Simulation summary

crystal & case & theory & remark & Zn solution energy with wurtzite ZnO as source and monoclinic HfO$_{2}$ as sink [eV per Zn] \\
\hline
slab model of the monoclinic Hf$_{0.5}$Zr$_{0.5}$O$_{2}$ ($\bar{1}$11) surface (P21/c, free-standing, 6 cation layers) & alternating Hf and Zr layers, bare, 1 Zn and 1 V_O per 44 Å² cell with Zn substituted for Hf, dopants in the second cation layer & one-shot HSE06 on r2SCAN+rVV10 orbitals and geometries & not checked against measurements & 1.704 \\